## TlO₄Cl (F4̄3m), (001) plane strained biaxially by -1.5%
PBE results
remark: doubtful
mh* (harmonic average over directions): 3.373 mₑ

## rutile-type zirconia
PBEsol results
mh* (harmonic average over directions): 1.943 mₑ

## Lu2Si2O7 (C2/m), +2% biaxial strain in the (001) plane
PBE results
remark: doubtful
mh* (harmonic average over directions): 2.071 mₑ
strain energy: 6.532 meV/atom

## Ca₂In₂O₅ (Ima2)
PBEsol results
remark: doubtful
mh* (harmonic average over directions): 0.882 mₑ